Simulation summary

r2SCAN+rVV10 gives platinum disulfide (0001) with a tin(110) overlayer a shortest distance across of 2.87 Å and an interface dipole of -0.80 eV.
r2SCAN+rVV10 predicts that HgCdTe₂(001) [zincblende (100)] with an indium(001) overlayer has a shortest distance across of 2.91 Å and an interface dipole of -0.55 eV.